Q: What does PBEsol+DMFT give for O at the N position (next to 6 Ta) in Ta2Nb2CN3 (No. 164) (8.33% O)?
A: The largest lasting moment of a d shell in the paramagnet is 0.060 μB and the largest instantaneous moment of a d shell is 1.647 μB.

Task: estimate the PBEsol+DMFT result for Mn6CoGe (No. 12).
Answer: largest lasting moment of a d shell in the paramagnet 3.010 μB and largest instantaneous moment of a d shell 3.321 μB

Q: What does PBEsol+DMFT give for a neutral Mo-on-vanadium antisite defect (next to 6 S) in Mo2V2S7Se (No. 156) (36-atom cell)?
A: The largest lasting moment of a d shell in the paramagnet is 0.488 μB and the largest instantaneous moment of a d shell is 1.832 μB.

Task: estimate the PBEsol+DMFT result for N at the C position (next to 1 Nb and 5 Ti) in Ti3Nb2C4 (No. 12) (1 in 12).
Answer: largest lasting moment of a d shell in the paramagnet 0.093 μB and largest instantaneous moment of a d shell 1.675 μB

Q: What does PBEsol+DMFT give for a neutral Ti vacancy in TiMnFe2Ir2Al2 (P-4m2) (32-atom cell)?
A: The largest lasting moment of a d shell in the paramagnet is 3.358 μB and the largest instantaneous moment of a d shell is 3.570 μB.

Q: What does PBEsol+DMFT give for Cu4CoSnSiS7 (P1) (remark: not the ground state)?
A: The largest lasting moment of a d shell in the paramagnet is 2.787 μB and the largest instantaneous moment of a d shell is 2.842 μB.

Q: What does PBEsol+DMFT give for Co5PtAl2 (No. 38)?
A: The largest lasting moment of a d shell in the paramagnet is 0.633 μB, the largest instantaneous moment of a d shell is 1.537 μB and the mass enhancement of the quasiparticles is 1.929.

Task: estimate the PBEsol+DMFT result for Mn2FePdNi2 (P4mm).
Answer: largest lasting moment of a d shell in the paramagnet 3.760 μB and largest instantaneous moment of a d shell 3.872 μB

Task: estimate the PBEsol+DMFT result for a (001) slab of Fe4Pd4Ni (No. 139) (3.6 Å film).
Answer: largest lasting moment of a d shell in the paramagnet 2.881 μB and largest instantaneous moment of a d shell 2.982 μB

Q: What does PBEsol+DMFT give for a (111) slab of L12 Mn3Sb (No. 221) (8.7 Å film)?
A: The largest lasting moment of a d shell in the paramagnet is 3.536 μB and the largest instantaneous moment of a d shell is 3.677 μB.

Q: What does PBEsol+DMFT give for a (001) slab of NbNi4P2 (No. 136) (3.5 Å film)?
A: The largest lasting moment of a d shell in the paramagnet is 0.120 μB, the largest instantaneous moment of a d shell is 1.740 μB and the mass enhancement of the quasiparticles is 1.522.

Q: What does PBEsol+DMFT give for Mn at the Zn position in Ba2ZnO3 (No. 15) (1 in 4)?
A: The largest lasting moment of a d shell in the paramagnet is 4.760 μB and the largest instantaneous moment of a d shell is 4.786 μB.

Q: What does PBEsol+DMFT give for a neutral Fe vacancy in CsFe2S3 (C2/m) (24-atom cell)?
A: The largest lasting moment of a d shell in the paramagnet is 1.989 μB and the largest instantaneous moment of a d shell is 2.567 μB.

Q: What does PBEsol+DMFT give for Sn at the Ru position in Ba2LaRuO6 (No. 148) (1 in 4) (remark: not the ground state)?
A: The largest lasting moment of a d shell in the paramagnet is 2.123 μB and the largest instantaneous moment of a d shell is 2.517 μB.

Task: estimate the PBEsol+DMFT result for Ni3Sn-type Ni3In.
Answer: largest lasting moment of a d shell in the paramagnet 0.182 μB and largest instantaneous moment of a d shell 1.003 μB

Q: What does PBEsol+DMFT give for Heusler FeCo2Ga?
A: The largest lasting moment of a d shell in the paramagnet is 2.602 μB and the largest instantaneous moment of a d shell is 2.803 μB.

Task: estimate the PBEsol+DMFT result for a (001) slab of Pt2Ni (No. 139) (22.0 Å film).
Answer: largest lasting moment of a d shell in the paramagnet 0.407 μB, largest instantaneous moment of a d shell 1.084 μB and mass enhancement of the quasiparticles 1.456

Task: estimate the PBEsol+DMFT result for a film with its surfaces parallel to the (100) planes of CsVS3 (about 10 Å thick (on the ordered crystal's own axes)).
Answer: largest lasting moment of a d shell in the paramagnet 0.973 μB and largest instantaneous moment of a d shell 1.942 μB

Task: estimate the PBEsol+DMFT result for Mg3NiAu2 (No. 123).
Answer: largest lasting moment of a d shell in the paramagnet 0.070 μB, largest instantaneous moment of a d shell 0.838 μB and mass enhancement of the quasiparticles 1.114

Task: estimate the PBEsol+DMFT result for the (110) surface of HfV2O6 (C2/m) (6.5 Å film).
Answer: largest lasting moment of a d shell in the paramagnet 0.980 μB and largest instantaneous moment of a d shell 1.573 μB

Q: What does PBEsol+DMFT give for Pd at the Rh position in AgRhF4 (No. 65) (25% Pd)?
A: The largest lasting moment of a d shell in the paramagnet is 1.766 μB and the largest instantaneous moment of a d shell is 1.830 μB.

Task: estimate the PBEsol+DMFT result for Ca2FeWO6 (No. 146).
Answer: largest lasting moment of a d shell in the paramagnet 3.786 μB and largest instantaneous moment of a d shell 3.824 μB

Task: estimate the PBEsol+DMFT result for Co7NiCu4 (No. 156).
Answer: largest lasting moment of a d shell in the paramagnet 0.809 μB and largest instantaneous moment of a d shell 1.620 μB

Q: What does PBEsol+DMFT give for L12 Ni3Ge?
A: The largest lasting moment of a d shell in the paramagnet is 0.084 μB, the largest instantaneous moment of a d shell is 1.004 μB and the mass enhancement of the quasiparticles is 1.552.

Task: estimate the PBEsol+DMFT result for Ir3Cu (P4/mmm).
Answer: largest lasting moment of a d shell in the paramagnet 0.011 μB and largest instantaneous moment of a d shell 0.402 μB

Q: What does PBEsol+DMFT give for LaCr2P2 (I4/mmm)?
A: The largest lasting moment of a d shell in the paramagnet is 0.966 μB and the largest instantaneous moment of a d shell is 2.181 μB.

Q: What does PBEsol+DMFT give for Cr at the Fe position (site 1 of 3) in Fe6Pt3PdNi2 (No. 123) (16.7% Cr)?
A: The largest lasting moment of a d shell in the paramagnet is 2.562 μB and the largest instantaneous moment of a d shell is 2.788 μB.

Task: estimate the PBEsol+DMFT result for Co at the Fe position (site 1 of 2) in dhcp iron monohydride (25% Co).
Answer: largest lasting moment of a d shell in the paramagnet 1.631 μB and largest instantaneous moment of a d shell 2.255 μB

Task: estimate the PBEsol+DMFT result for L12 PtNi3 (No. 221).
Answer: largest lasting moment of a d shell in the paramagnet 0.306 μB, largest instantaneous moment of a d shell 1.053 μB and mass enhancement of the quasiparticles 1.944

Q: What does PBEsol+DMFT give for Co2PtNi8 (No. 12)?
A: The largest lasting moment of a d shell in the paramagnet is 1.286 μB, the largest instantaneous moment of a d shell is 1.767 μB and the mass enhancement of the quasiparticles is 2.598.

Q: What does PBEsol+DMFT give for SrRhPF (No. 129)?
A: The largest lasting moment of a d shell in the paramagnet is 0.106 μB and the largest instantaneous moment of a d shell is 1.150 μB.

Task: estimate the PBEsol+DMFT result for NiPtTe10 (C2/m).
Answer: largest lasting moment of a d shell in the paramagnet 0.110 μB, largest instantaneous moment of a d shell 1.020 μB and mass enhancement of the quasiparticles 1.066